Computed values

At the SevenNet-0 (machine-learned potential) level, TiMoC (R3m, no. 160) shows a shear modulus (VRH average) of 82.04 GPa, a Young's modulus E in the Hill approximation of 212.5 GPa, an elastic stiffness constant C11 of 297.9 GPa, an elastic stiffness constant C12 of 111.6 GPa, an elastic stiffness constant C13 of 116.2 GPa and an elastic stiffness constant C33 of 270.9 GPa.
At the PBE+D3(BJ) level, WMo3S3Se5 (P3m1) (-3% biaxial strain in the (0001) plane) shows a directional harmonic mean hole mass ⟨1/mh*⟩⁻¹ of 1.578 m_e, a strain energy per atom of 27.79 meV atom⁻¹ and an average in-plane normal stress (+ tensile, − compressive) of -8.226 GPa.
According to DFT (LDA), CaBaZr2O6 (Amm2, no. 38) has a volume per atom of 14 Å³ per atom.
According to DFT-PBE, MgZn2O3 (Imm2) (+3% biaxial strain in the (001) plane) has a longest Mg–neighbour distance in the first coordination sphere of 1.998 Å and a strain along the (001) plane normal of -4.671 %.
According to vdW-DF-C09, In2MoO6 (P-31m, no. 162) has a directional harmonic mean hole mass ⟨1/mh*⟩⁻¹ of 1.020 m_e.
When CoFe (CuZn type, Pm-3m) is measured, the ordered moment is 3 μB (for Fe, ordered state). At the LAK level, CoFe (Cmmm, no. 65) shows a DOS within ~0.2 eV of EF of 0.436 states/eV per atom, an avg. Fermi velocity vF of 5.964 10⁵ m/s, a spin polarization P close to the Fermi level of -48.27 % and a largest atomic spin magnetic moment of 2.849 Bohr magnetons.
At the MACE-MPA-0+D3(BJ) (machine-learned potential) level, Lu2InGaO6 (P-3m1, no. 164) shows a volume per atom of 13 Å³ per atom.
According to r2SCAN+D3(BJ), NbMo3Se8 (Pmm2, no. 25) ([001] axis strained uniaxially by +3%) has a volume per atom of 21 Å³ per atom.